crystal & space group & system & functional & remark & result \\
\hline
Cs$_3$ScI$_6$ & Fm-3m, no. 225 & - & PBE & - & theoretical lowest direct bandgap 2.477 eV \\
ZnSnO$_3$ & R32, no. 155 & - & SevenNet-l3i5 (machine-learned potential) & - & volume per atom 12 Å³/atom \\
SnO & - & sheet & WC & - & ionization potential 5.4 eV \\
Co2CS & Pmn21 & -1.5% biaxial strain in the (010) plane & SevenNet-l3i5 (machine-learned potential) & doubtful: it relaxed to a cell whose proportions differ from the given one's by over 8% & volume per atom 11 Å³/atom \\